(001)-oriented tetragonal γ-LiAlO2 surface, 4.7-Å-thick slab | GGA-PBE (remark: doubtful: it includes the strain energy of another functional's geometry) | surface energy 1.59 J/m²